Computed values

DFT-r2SCAN gives Rb3Pa2H2O5 (I4/mmm) an absorptive part ε2 of the interband dielectric function averaged from 800 to 2500 nm of 0.07. r2SCAN+rVV10 predicts that Y6Sb5Te (C2/m) has an absorptive part ε2 of the interband dielectric function averaged from 800 to 2500 nm of 3.0. DFT-r2SCAN gives TiNbAs (Pnma) an absorptive part ε2 of the interband dielectric function averaged from 800 to 2500 nm of 37. r2SCAN+rVV10 gives In4SnTe5 (indium tin telluride) (I4/mmm) an absorptive part ε2 of the interband dielectric function averaged from 800 to 2500 nm of 17. DFT-r2SCAN gives Y3Al4Si6 (yttrium aluminum silicide) (P-3m1) an absorptive part ε2 of the interband dielectric function averaged from 800 to 2500 nm of 22. DFT-r2SCAN predicts that Mg3Au4 (R-3) has an absorptive part ε2 of the interband dielectric function averaged from 800 to 2500 nm of 48. DFT-r2SCAN predicts that Mo3ReBe8 intermetallic (P3m1) has an absorptive part ε2 of the interband dielectric function averaged from 800 to 2500 nm of 39. DFT-r2SCAN gives LaCoGeSi2 (I4mm) an absorptive part ε2 of the interband dielectric function averaged from 800 to 2500 nm of 32. DFT-r2SCAN gives CaIrZnGe2 (calcium iridium zinc germanide) (I-4m2) an absorptive part ε2 of the interband dielectric function averaged from 800 to 2500 nm of 30. DFT-r2SCAN predicts that Ag8Au2Zn intermetallic (C2/m) has an absorptive part ε2 of the interband dielectric function averaged from 800 to 2500 nm of 21. DFT-r2SCAN predicts that AgAu8Zn6 intermetallic (R-3) has an absorptive part ε2 of the interband dielectric function averaged from 800 to 2500 nm of 60. DFT-r2SCAN gives Zr2IrP (zirconium iridium phosphide) (P21/m) an absorptive part ε2 of the interband dielectric function averaged from 800 to 2500 nm of 29. r2SCAN+rVV10 predicts that Ag3GeTe4 (I-42m) has an absorptive part ε2 of the interband dielectric function averaged from 800 to 2500 nm of 7.7. DFT-r2SCAN gives GdPaRu2 intermetallic (P4/mmm) an absorptive part ε2 of the interband dielectric function averaged from 800 to 2500 nm of 38. DFT-r2SCAN gives Ca2Pd6Ge (calcium palladium germanide) (C2/m) an absorptive part ε2 of the interband dielectric function averaged from 800 to 2500 nm of 44. DFT-r2SCAN gives LaCrAsO (P4/nmm) an absorptive part ε2 of the interband dielectric function averaged from 800 to 2500 nm of 7.2.